Calculated properties

Calculations on CuSi2P3 (space group Cc) (at 600 K) with r2SCAN meta-GGA yield a median MFP of heat-carrying phonons of 200 nm, a median group velocity of heat-carrying phonons of 4.1 km s⁻¹ and a median τ of heat-carrying phonons of 42 ps.
Calculations on Cs2Ag2PaTe4 (space group C2/m) (at 300 K) with r2SCAN+rVV10 yield a median MFP of heat-carrying phonons of 16 nm, a median group velocity of heat-carrying phonons of 1.4 km s⁻¹ and a median τ of heat-carrying phonons of 11 ps.
Calculations on Sn2P2Se6 (space group P21/c) (at 300 K) with r2SCAN+rVV10 yield a median MFP of heat-carrying phonons of 15 nm, a median group velocity of heat-carrying phonons of 1.7 km s⁻¹ and a median τ of heat-carrying phonons of 7.7 ps.
With r2SCAN+rVV10, we obtain for Ba3Al2P4 (space group Pnma) (at 300 K) a median MFP of heat-carrying phonons of 55 nm, a median group velocity of heat-carrying phonons of 2.3 km s⁻¹ and a median τ of heat-carrying phonons of 23 ps.